Relaxed structures from a DFT study of these cases:
- Ge on Ga's site with added H near the interface of Al2O3 on cation-terminated In0.5Ga0.5As(001)
- Ge on Ga's site near the interface of Al2O3 on cation-terminated In0.5Ga0.5As(001)

They can include metastable forms and reference structures, such as a clean host or a free molecule. Learned potentials proposed many of the starting structures, and made any amorphous part.

A periodic cell (Al58As48Ga27GeH2In28O98, charge -3), relaxed in r2SCAN:
262
Lattice="11.849 0 0 0 11.7451 0 0.4268 0.5867 31.418" pbc="T T T"
In 0.451 0.111 0.058
Ga 9.177 3.116 0.059
O 7.904 10.602 0.122
In 11.382 6.575 0.325
In 6.151 0.056 0.443
Ga 2.656 3.474 0.387
Ga 2.898 9.155 0.886
Ga 8.926 9.239 0.926
As 7.59 1.895 1.611
As 4.162 5.061 1.59
As 10.182 4.718 1.71
As 7.374 7.548 1.748
As 1.62 1.709 1.828
As 1.436 7.542 1.887
As 10.487 10.827 1.875
As 4.395 10.67 2.008
In 5.803 3.471 2.893
Ga 8.91 0.404 3.182
In 11.834 3.243 3.153
Ga 8.752 6.181 3.216
Ga 2.852 6.084 3.315
In 5.975 9.026 3.342
In 11.847 9.202 3.34
Ga 2.961 0.406 3.386
As 4.418 1.918 4.657
As 10.205 1.851 4.697
As 7.424 4.672 4.654
As 10.212 7.635 4.689
As 4.22 7.651 4.731
As 7.558 10.637 4.689
As 1.507 4.658 4.781
As 1.64 10.603 4.809
In 11.797 0.346 6.142
In 5.936 0.358 6.124
Ga 8.816 3.253 6.143
In 5.873 6.182 6.127
Ga 8.875 9.134 6.138
Ga 2.966 3.244 6.166
In 11.791 6.188 6.191
Ga 2.972 9.12 6.243
As 1.571 1.784 7.62
As 4.315 4.712 7.649
As 10.198 4.681 7.625
As 7.494 7.66 7.594
As 4.354 10.62 7.636
As 10.245 10.579 7.638
As 7.51 1.78 7.674
As 1.578 7.641 7.665
Ga 8.857 6.171 9.028
Ga 2.933 0.31 9.053
Ga 8.889 0.295 9.106
In 11.816 3.231 9.104
In 5.912 3.258 9.129
Ga 2.953 6.168 9.096
In 5.932 9.129 9.095
In 11.827 9.105 9.12
As 4.263 1.774 10.53
As 10.256 7.542 10.527
As 10.254 1.741 10.612
As 1.566 4.724 10.565
As 7.528 4.761 10.56
As 4.349 7.615 10.561
As 1.597 10.586 10.554
As 7.546 10.556 10.589
In 5.911 0.341 11.96
Ga 2.923 3.247 11.997
Ga 8.864 3.27 12.003
Ga 8.924 9.001 11.975
Ga 2.94 9.067 11.966
In 11.849 0.238 12.091
In 5.958 6.19 12.086
In 11.847 6.151 12.102
As 7.406 1.901 13.397
As 4.335 10.53 13.366
As 1.562 1.834 13.509
As 4.315 4.695 13.473
As 1.62 7.65 13.541
As 10.28 10.37 13.455
As 10.296 4.621 13.585
As 7.6 7.615 13.584
Ga 3.006 0.295 14.75
Ge 9.097 0.506 14.792
Ga 3.03 6.183 14.916
In 6.014 9.251 14.905
In 5.874 3.256 14.973
In 11.778 8.979 15.049
Ga 8.967 6.085 15.063
In 11.889 3.227 15.198
As 1.539 10.727 16.221
As 4.485 1.481 16.312
As 7.551 10.886 16.281
As 4.499 7.641 16.354
As 7.586 4.561 16.516
As 1.794 4.747 16.496
As 10.358 7.447 16.692
As 10.425 1.668 16.763
Ga 2.884 9.103 17.387
Ga 8.783 9.178 17.486
Ga 3.122 2.947 17.627
In 6.406 6.508 17.766
In 0.5 0.526 18.123
Ga 8.882 2.979 18.104
O 1.563 8.007 18.168
In 6.133 0.446 18.253
In 0.498 6.205 18.298
O 7.39 8.222 18.363
O 1.748 2.139 18.644
O 7.906 1.545 18.943
O 4.415 3.347 18.941
O 2.826 10.06 19.091
O 8.796 10.184 19.149
H 9.412 3.994 19.16
O 3.448 6.03 19.521
O 4.393 0.714 19.597
Al 1.394 8.995 19.596
O 5.752 10.237 19.701
O 0.806 4.644 19.779
Al 4.665 4.854 19.782
O 6.141 5.864 19.78
Al 7.258 9.321 19.758
O 11.527 9.317 19.818
Al 1.232 2.981 20.09
Al 10.263 10.654 20.144
Al 4.087 10.798 20.135
O 11.783 11.717 20.061
O 11.868 6.972 20.494
Al 4.445 2.258 20.566
Al 8.091 1.47 20.749
O 11.537 2.505 20.802
O 6.346 2.196 20.907
O 2.337 8.332 20.949
Al 3.182 6.828 21
O 9.657 0.498 21.12
O 2.682 2.948 21.108
O 7.282 8.218 21.188
Al 0.549 5.527 21.261
Al 11.074 8.351 21.342
O 4.845 4.035 21.37
Al 6.281 6.723 21.354
O 9.669 9.574 21.45
O 8.641 3.088 21.521
Al 11.504 0.859 21.672
O 3.267 10.62 21.807
Al 10.375 3.288 21.935
Al 6.783 3.682 21.912
O 7.419 11.901 21.896
O 2.215 5.674 22.006
O 4.637 6.942 21.991
O 4.38 1.202 22.16
O 11.049 4.907 22.235
O 7.007 5.435 22.341
O 1.339 0.926 22.395
Al 3.157 4.087 22.443
O 9.97 7.392 22.465
Al 8.566 8.552 22.499
O 0.411 9.061 22.52
Al 2.23 9.252 22.476
Al 6.062 1.076 22.582
Al 9.054 11.459 22.795
Al 2.961 12.11 22.814
O 10.933 11.439 23.068
O 11.1 2.284 23.217
O 6.59 2.678 23.354
Al 10.363 6.032 23.49
O 1.687 3.743 23.607
O 2.951 8.091 23.636
O 4.246 4.743 23.7
O 8.607 9.947 23.684
Al 1.147 2.05 23.803
Al 3.881 6.551 23.814
O 7.676 7.663 23.818
Al 11.878 10.211 23.838
O 8.902 1.149 23.92
Al 7.361 5.963 24.029
O 1.861 10.319 24.082
O 9.034 5.138 24.186
O 6.237 12.169 24.339
O 2.89 1.288 24.352
O 11.842 6.343 24.437
Al 7.395 1.741 24.586
Al 1.27 5.091 24.744
O 5.35 6.787 24.749
Al 10.401 1.613 24.862
Al 8.232 8.9 25.103
Al 2.473 8.966 25.108
O 12.181 1.389 25.211
O 6.889 4.755 25.219
O 11.089 9.51 25.24
Al 5.126 4.644 25.253
O 2.718 5.923 25.264
O 6.408 9.502 25.374
O 9.554 7.509 25.526
Al 8.639 4.088 25.648
O 10.338 3.301 25.721
Al 11.486 7.738 25.717
Al 6.128 11.183 25.815
Al 3.776 1.447 25.886
Al 5.454 8.127 25.927
O 7.912 2.48 26.041
O 4.723 3.002 25.952
O 1.32 8.282 26.213
O 3.794 8.742 26.222
O 9.824 12.167 26.216
O 1.12 4.265 26.304
O 4.628 11.76 26.501
O 8.649 9.643 26.694
Al 10.344 10.448 26.717
Al 0.819 0.993 26.832
O 4.632 5.326 26.922
Al 2.705 5.075 27.048
Al 9.461 6.615 27.049
O 2.469 1.461 27.109
Al 11.492 3.619 27.072
O 11.225 6.548 27.065
O 6.66 7.427 27.058
O 12.167 11.12 27.057
O 8.858 4.983 27.169
O 7.005 12.001 27.151
Al 8.542 1.175 27.31
Al 2.666 8.062 27.616
Al 4.968 3.617 27.738
O 11.623 2.017 27.827
O 1.975 6.416 27.993
Al 7.665 8.776 28.05
O 3.207 3.771 28.202
Al 5.722 6.287 28.15
O 10.869 9.411 28.227
Al 5.476 12.03 28.341
O 4.985 2.03 28.443
O 8.986 2.547 28.426
O 6.43 4.531 28.417
O 8.926 7.427 28.445
O 4.231 7.522 28.391
O 6.073 9.66 28.426
Al 12.164 6.168 28.491
Al 8.202 4.117 28.622
Al 0.41 10.381 28.634
O 11.822 4.443 28.664
O 2.01 9.487 28.691
Al 3.152 1.918 28.757
O 9.296 11.949 28.764
O 3.773 11.847 29.12
Al 10.573 1.398 29.176
Al 10.016 8.435 29.488
Al 5.244 8.5 29.465
O 8.458 9.457 29.516
O 6.268 7.073 29.715
O 11.484 7.173 29.7
O 11.784 11.748 29.695
Al 3.072 10.437 29.774
Al 8.132 11.119 29.793
O 6.579 11.99 29.798
O 1.786 2.098 29.889
Al 0.696 3.492 30.024
O 8.786 4.666 30.159
O 10.979 2.592 30.56
O 4.201 9.33 30.604
H 4.096 3.356 30.82
O 1.463 4.667 31.057
O 10.41 8.768 31.221
O 2.159 10.779 31.231
In 7.071 5.9 31.399

A periodic cell (Al58As48Ga27GeH2In28O98, charge -2, net moment 1 μB), relaxed in r2SCAN:
262
Lattice="11.849 0 0 0 11.7451 0 0.4268 0.5867 31.418" pbc="T T T"
In 6.612 5.509 0.008
In 0.453 0.111 0.055
Ga 9.144 3.118 0.082
O 7.897 10.599 0.122
Ga 2.668 3.385 0.321
In 11.407 6.585 0.302
In 6.146 0.057 0.445
Ga 2.904 9.165 0.872
Ga 8.958 9.26 0.891
As 4.272 4.895 1.545
As 7.616 1.854 1.633
As 10.219 4.713 1.688
As 1.644 1.684 1.826
As 7.461 7.528 1.762
As 1.493 7.505 1.853
As 10.522 10.805 1.879
As 4.409 10.654 2.004
In 5.848 3.359 2.995
In 11.866 3.23 3.142
Ga 8.962 0.385 3.197
Ga 2.983 6.084 3.244
Ga 8.817 6.128 3.234
In 5.982 9.005 3.322
In 11.888 9.153 3.33
Ga 2.977 0.374 3.391
As 10.251 1.838 4.696
As 4.433 1.851 4.692
As 7.466 4.647 4.669
As 1.602 4.65 4.7
As 4.276 7.618 4.725
As 10.256 7.599 4.684
As 7.6 10.596 4.654
As 1.661 10.57 4.8
In 5.987 0.3 6.134
In 11.834 0.322 6.149
In 5.92 6.156 6.148
Ga 8.917 9.105 6.132
Ga 2.996 3.231 6.163
Ga 8.863 3.229 6.156
In 11.869 6.147 6.157
Ga 2.998 9.092 6.233
As 1.605 1.77 7.611
As 4.346 4.689 7.645
As 10.26 4.661 7.603
As 7.534 7.649 7.59
As 4.387 10.579 7.628
As 10.275 10.556 7.629
As 7.547 1.753 7.664
As 1.614 7.615 7.653
Ga 2.972 0.291 9.045
Ga 8.911 6.155 9.013
Ga 8.921 0.272 9.108
In 5.943 3.229 9.127
In 11.85 3.208 9.11
Ga 2.986 6.148 9.098
In 5.963 9.103 9.106
In 11.858 9.082 9.114
As 4.298 1.75 10.528
As 7.565 4.746 10.533
As 10.288 7.526 10.523
As 1.628 10.57 10.536
As 10.282 1.721 10.607
As 1.596 4.708 10.56
As 4.378 7.592 10.561
As 7.573 10.542 10.587
In 5.947 0.326 11.973
Ga 2.954 3.232 11.993
Ga 8.893 3.261 11.995
Ga 8.951 8.987 11.974
Ga 2.966 9.054 11.962
In 11.878 6.138 12.102
In 5.993 6.165 12.081
In 11.881 11.963 12.086
As 7.438 1.902 13.402
As 10.309 10.358 13.448
As 4.358 10.517 13.364
As 1.585 1.821 13.499
As 4.34 4.68 13.466
As 1.643 7.642 13.536
As 10.316 4.614 13.577
As 7.62 7.604 13.578
Ga 3.026 0.283 14.749
Ge 9.1 0.474 14.797
Ga 3.048 6.169 14.912
In 6.023 9.227 14.908
In 5.888 3.244 14.979
In 11.797 8.964 15.049
Ga 8.982 6.075 15.062
In 11.901 3.212 15.187
As 1.553 10.718 16.214
As 4.49 1.475 16.316
As 7.548 10.872 16.283
As 4.503 7.626 16.36
As 7.599 4.555 16.516
As 1.798 4.738 16.487
As 10.421 1.649 16.738
As 10.364 7.442 16.689
Ga 2.889 9.094 17.392
Ga 8.783 9.169 17.49
Ga 3.116 2.94 17.626
In 6.415 6.497 17.771
In 0.502 0.512 18.114
Ga 8.883 2.962 18.095
O 1.557 8.005 18.165
In 6.124 0.435 18.261
In 0.5 6.199 18.289
O 7.39 8.214 18.368
O 1.73 2.139 18.637
O 7.894 1.544 18.944
O 4.402 3.349 18.943
H 9.447 3.963 19.147
O 2.816 10.058 19.09
O 8.784 10.186 19.147
O 3.431 6.033 19.519
O 4.379 0.716 19.602
Al 1.38 8.993 19.593
O 5.743 10.242 19.695
O 0.79 4.647 19.774
Al 4.649 4.857 19.781
O 6.128 5.863 19.783
Al 7.248 9.321 19.755
O 11.515 9.325 19.815
Al 1.217 2.983 20.085
Al 10.248 10.659 20.141
Al 4.073 10.8 20.135
O 11.764 11.727 20.051
O 11.857 6.981 20.493
Al 4.431 2.263 20.568
Al 8.075 1.48 20.751
O 11.524 2.511 20.806
O 6.331 2.205 20.911
O 2.325 8.338 20.949
Al 3.166 6.833 20.997
O 9.641 0.507 21.122
O 2.666 2.953 21.106
O 7.266 8.225 21.191
Al 0.533 5.533 21.256
Al 11.059 8.357 21.34
O 4.828 4.043 21.371
Al 6.266 6.729 21.354
O 9.657 9.58 21.449
O 8.625 3.099 21.521
Al 11.489 0.863 21.665
O 3.251 10.63 21.808
Al 10.359 3.294 21.932
Al 6.767 3.694 21.912
O 7.404 11.917 21.907
O 2.199 5.68 22.005
O 4.62 6.947 21.991
O 4.364 1.215 22.167
O 11.032 4.914 22.232
O 6.992 5.447 22.349
O 1.32 0.935 22.398
Al 3.141 4.093 22.439
O 9.952 7.401 22.467
Al 8.55 8.564 22.498
O 0.395 9.07 22.519
Al 2.215 9.261 22.474
Al 6.046 1.092 22.588
Al 9.039 11.478 22.799
Al 2.943 12.121 22.814
O 10.917 11.454 23.07
O 11.081 2.304 23.226
O 6.574 2.697 23.36
Al 10.345 6.035 23.483
O 1.67 3.753 23.609
O 2.937 8.102 23.637
O 4.228 4.753 23.7
O 8.593 9.963 23.684
Al 1.124 2.062 23.801
Al 3.866 6.561 23.804
O 7.659 7.68 23.824
Al 11.862 10.223 23.832
O 8.885 1.165 23.932
Al 7.343 5.98 24.034
O 1.843 10.328 24.084
O 9.017 5.16 24.209
O 2.868 1.294 24.357
O 11.818 6.356 24.437
O 6.22 12.191 24.353
Al 7.38 1.763 24.593
Al 1.248 5.104 24.736
O 5.333 6.8 24.746
Al 10.381 1.638 24.867
Al 8.219 8.92 25.101
Al 2.454 8.975 25.106
O 12.159 1.423 25.222
Al 5.106 4.655 25.248
O 6.869 4.776 25.234
O 11.071 9.529 25.239
O 2.695 5.935 25.26
O 6.394 9.521 25.385
O 9.527 7.535 25.544
O 10.307 3.324 25.742
Al 8.611 4.112 25.673
Al 11.461 7.753 25.712
Al 6.117 11.204 25.826
Al 3.756 1.457 25.885
Al 5.439 8.142 25.916
O 4.697 3.016 25.957
O 7.887 2.5 26.057
O 1.299 8.295 26.216
O 3.776 8.75 26.225
O 9.805 12.198 26.234
O 1.095 4.286 26.306
O 4.615 11.779 26.518
O 8.634 9.669 26.697
Al 10.331 10.472 26.707
Al 0.798 1.018 26.837
O 4.601 5.343 26.916
Al 2.681 5.09 27.034
O 2.45 1.475 27.116
Al 11.471 3.638 27.075
Al 9.435 6.628 27.053
O 11.199 6.554 27.058
O 6.63 7.447 27.075
O 12.148 11.144 27.059
O 8.817 5.001 27.211
O 6.99 12.021 27.171
Al 8.52 1.212 27.326
Al 2.646 8.077 27.61
Al 4.932 3.636 27.734
O 11.601 2.041 27.844
O 1.961 6.431 27.991
Al 7.659 8.803 28.041
Al 5.678 6.303 28.143
O 3.175 3.789 28.204
O 10.857 9.426 28.219
Al 5.459 12.061 28.343
O 6.373 4.562 28.437
O 4.212 7.536 28.402
O 6.074 9.679 28.435
O 4.966 2.056 28.452
O 8.939 2.59 28.472
Al 12.15 6.182 28.471
O 8.906 7.438 28.456
Al 0.394 10.399 28.63
Al 8.132 4.148 28.662
O 11.794 4.464 28.673
O 1.994 9.504 28.69
Al 3.132 1.935 28.759
O 9.275 11.983 28.778
O 3.756 11.87 29.13
Al 10.557 1.416 29.189
Al 10.014 8.45 29.475
Al 5.227 8.529 29.452
O 8.454 9.471 29.519
O 6.234 7.086 29.736
O 11.467 7.173 29.69
O 11.765 11.762 29.703
Al 3.057 10.454 29.768
Al 8.113 11.132 29.788
O 6.56 12.006 29.809
O 1.76 2.108 29.895
Al 0.676 3.507 30.019
O 8.556 4.679 30.29
O 10.942 2.632 30.563
O 4.196 9.352 30.596
H 4.111 3.279 30.757
O 1.485 4.652 31.058
O 10.436 8.784 31.202
O 2.15 10.78 31.234

A periodic cell (Al58As48Ga27GeH2In28O98, charge -1), relaxed in r2SCAN:
262
Lattice="11.849 0 0 0 11.7451 0 0.4268 0.5867 31.418" pbc="T T T"
In 6.542 5.636 0.024
In 0.479 0.117 0.072
Ga 9.107 3.138 0.1
O 7.884 10.597 0.137
Ga 2.681 3.312 0.248
In 11.439 6.61 0.276
In 6.14 0.069 0.459
Ga 2.925 9.176 0.866
Ga 8.985 9.279 0.855
As 4.4 4.747 1.511
As 7.66 1.817 1.652
As 10.271 4.714 1.66
As 1.698 1.673 1.832
As 1.562 7.471 1.825
As 7.548 7.472 1.751
As 10.564 10.779 1.883
As 4.439 10.636 2.012
In 0.064 3.224 3.128
In 5.938 3.274 3.079
Ga 9.032 0.367 3.216
Ga 3.119 6.085 3.186
Ga 8.901 6.077 3.248
In 6.019 8.97 3.291
In 0.099 9.116 3.32
Ga 3.022 0.353 3.403
As 1.708 4.642 4.628
As 7.657 10.548 4.621
As 4.48 1.804 4.718
As 10.317 1.836 4.701
As 7.536 4.632 4.689
As 4.35 7.593 4.721
As 10.317 7.571 4.674
As 1.703 10.548 4.791
In 6.056 0.249 6.138
In 0.116 6.128 6.125
Ga 8.978 9.077 6.13
In 11.893 0.308 6.155
Ga 3.055 3.225 6.159
Ga 8.934 3.22 6.178
In 5.989 6.139 6.169
Ga 3.047 9.078 6.227
As 7.605 1.734 7.645
As 1.667 1.763 7.602
As 4.398 4.679 7.639
As 10.344 4.666 7.596
As 1.674 7.601 7.643
As 7.597 7.633 7.599
As 10.329 10.539 7.609
As 4.44 10.553 7.626
Ga 3.02 0.272 9.047
Ga 8.973 6.138 9.032
Ga 8.971 0.251 9.093
In 6 3.213 9.116
In 11.924 3.209 9.116
Ga 3.046 6.141 9.107
In 6.013 9.08 9.119
In 11.913 9.073 9.106
As 4.333 1.76 10.511
As 7.618 4.719 10.534
As 10.353 7.524 10.528
As 1.667 10.565 10.532
As 10.34 1.714 10.57
As 1.661 4.711 10.569
As 4.422 7.58 10.575
As 7.626 10.538 10.563
In 5.977 0.331 11.951
Ga 3.011 3.234 12.015
Ga 8.997 3.256 11.995
Ga 9.021 8.991 11.981
Ga 3.007 9.056 11.979
In 11.962 0.284 12.08
In 11.935 6.131 12.118
In 6.054 6.158 12.094
As 7.545 1.884 13.407
As 10.399 10.419 13.438
As 4.399 10.511 13.365
As 1.639 1.851 13.524
As 4.416 4.659 13.492
As 10.377 4.609 13.574
As 7.659 7.614 13.582
As 1.666 7.659 13.554
Ge 8.115 11.256 13.988
Ga 3.059 12.013 14.747
Ga 3.033 6.108 14.922
In 5.983 3.235 15.047
Ga 9.013 6.066 15.039
In 5.971 9.145 14.969
In 11.854 9.02 15.116
In 11.836 3.118 15.23
As 4.51 1.478 16.326
As 1.62 10.748 16.263
As 7.493 10.813 16.347
As 10.251 1.376 16.416
As 4.478 7.523 16.392
As 7.707 4.543 16.543
As 1.751 4.69 16.471
As 10.39 7.437 16.67
Ga 2.914 9.065 17.403
Ga 8.787 9.122 17.489
Ga 3.085 2.918 17.626
In 6.454 6.444 17.775
In 0.327 0.612 18.007
Ga 9.016 2.739 17.994
O 1.537 8.016 18.157
In 6.101 0.445 18.296
In 0.518 6.192 18.293
O 7.396 8.175 18.382
O 1.668 2.134 18.615
O 4.359 3.346 18.948
O 7.878 1.506 18.952
H 9.642 3.704 19.041
O 2.855 10.019 19.098
O 8.779 10.165 19.129
O 3.389 6.035 19.519
O 4.36 0.718 19.62
Al 1.381 9.013 19.584
Al 7.245 9.309 19.749
O 5.753 10.259 19.695
O 0.766 4.64 19.776
Al 4.608 4.859 19.779
O 6.095 5.855 19.787
O 11.526 9.343 19.84
O 11.706 11.763 19.973
Al 1.194 2.974 20.081
Al 10.229 10.653 20.123
Al 4.073 10.798 20.146
O 11.817 6.972 20.486
Al 4.405 2.269 20.578
Al 8.053 1.494 20.754
O 11.51 2.513 20.832
O 6.307 2.22 20.913
Al 3.131 6.836 20.997
O 2.287 8.337 20.956
O 9.616 0.513 21.124
O 2.638 2.949 21.106
O 7.241 8.226 21.195
Al 0.501 5.531 21.253
Al 11.044 8.358 21.341
O 4.793 4.051 21.375
Al 6.236 6.733 21.351
O 9.636 9.573 21.431
O 8.604 3.115 21.518
Al 11.47 0.846 21.619
O 3.229 10.636 21.811
Al 10.336 3.296 21.946
Al 6.748 3.711 21.909
O 7.386 11.947 21.932
O 2.166 5.684 22.008
O 4.589 6.953 21.988
O 4.34 1.227 22.185
O 11.002 4.921 22.239
O 1.286 0.938 22.396
Al 3.113 4.098 22.438
O 6.967 5.462 22.359
O 9.929 7.41 22.478
Al 8.531 8.575 22.496
O 0.371 9.067 22.535
Al 2.189 9.267 22.473
Al 6.024 1.115 22.604
Al 9.022 11.507 22.804
Al 2.913 12.128 22.819
O 10.903 11.468 23.047
O 11.049 2.35 23.27
O 6.557 2.722 23.367
Al 10.319 6.04 23.484
O 1.648 3.76 23.615
O 2.916 8.115 23.64
O 4.2 4.767 23.701
O 8.584 9.983 23.678
Al 1.071 2.076 23.793
Al 3.844 6.575 23.794
O 7.638 7.706 23.837
Al 11.84 10.24 23.825
O 8.872 1.18 23.958
Al 7.312 6.005 24.044
O 1.821 10.344 24.084
O 8.989 5.192 24.246
O 6.201 0.48 24.38
O 2.833 1.296 24.366
O 11.787 6.372 24.445
Al 7.366 1.793 24.601
Al 1.219 5.118 24.73
O 5.312 6.824 24.738
Al 10.35 1.687 24.899
Al 2.431 8.991 25.103
Al 8.206 8.953 25.098
O 12.128 1.462 25.242
Al 5.075 4.666 25.245
O 11.051 9.564 25.244
O 6.835 4.804 25.254
O 2.665 5.951 25.259
O 6.382 9.557 25.396
O 9.502 7.577 25.564
Al 8.568 4.151 25.713
Al 11.432 7.777 25.707
O 10.265 3.364 25.795
Al 3.728 1.472 25.884
Al 5.424 8.171 25.895
Al 6.11 11.24 25.851
O 4.661 3.038 25.969
O 7.857 2.531 26.073
O 1.274 8.319 26.221
O 3.757 8.766 26.226
O 9.782 0.506 26.281
O 1.066 4.312 26.314
O 4.605 11.812 26.546
O 8.617 9.711 26.699
Al 10.313 10.513 26.7
Al 0.776 1.053 26.846
O 4.564 5.369 26.91
Al 2.651 5.114 27.02
O 2.429 1.497 27.129
Al 11.451 3.668 27.094
O 11.168 6.57 27.056
Al 9.404 6.657 27.06
O 6.595 7.483 27.087
O 12.13 11.179 27.068
O 6.978 12.057 27.209
O 8.749 5.049 27.261
Al 8.489 1.284 27.369
Al 2.627 8.1 27.603
Al 4.888 3.67 27.739
O 11.582 2.071 27.877
O 1.947 6.456 27.99
Al 7.651 8.845 28.035
Al 5.625 6.339 28.133
O 3.135 3.818 28.213
O 10.844 9.456 28.215
O 4.189 7.564 28.418
O 6.075 9.718 28.445
Al 5.442 12.108 28.355
O 4.945 2.097 28.472
O 8.824 2.67 28.542
O 6.295 4.62 28.482
Al 12.136 6.208 28.452
O 8.884 7.469 28.47
Al 12.236 10.417 28.624
Al 8.039 4.224 28.724
O 11.774 4.498 28.692
O 1.984 9.528 28.696
Al 3.112 1.961 28.764
O 9.26 12.055 28.827
Al 10.588 1.409 29.233
O 3.738 11.907 29.151
Al 5.215 8.571 29.437
Al 10.01 8.479 29.463
O 8.455 9.508 29.52
O 11.455 7.189 29.68
O 11.773 11.771 29.725
O 6.21 7.121 29.75
Al 3.046 10.479 29.769
Al 8.094 11.165 29.794
O 6.539 12.032 29.833
O 1.743 2.133 29.917
Al 0.66 3.537 30.025
O 8.347 4.756 30.436
O 10.912 2.678 30.572
O 4.2 9.386 30.592
H 4.141 3.241 30.695
O 1.511 4.653 31.069
O 10.468 8.813 31.183
O 2.154 10.783 31.251
